HISS+SOC gives Mg3NbAu4 (P4/mmm) (-1% biaxial strain in the (001) plane) (remark: doubtful: the k-mesh, or the interpolation on it, may be too coarse) a DOS within ~0.2 eV of EF of 0.336 states/eV per atom.